- FePt2Co (R-3m): EAM (force field) average volume per atom 13 Å³ per atom
- ordered WSe1.75Te0.25 (P3m1), -1.5% biaxial strain in the (0001) plane: PBE+D3(BJ) directionally averaged hole effective mass (harmonic mean) 1.571 m_0, E(ε) − E(0) 6.755 meV per atom, average in-plane stress (tensile positive) -3.567 GPa
- ordered Sn0.5Ge0.5Te (Pmn2_1), at 1 GPa: LDA Fermi-level density of states 0.058 states/eV per atom
- Ge3N4 (germanium nitride) (P31c), +3% biaxial strain in the (0001) plane: mBJ computed energy band gap 3.1 eV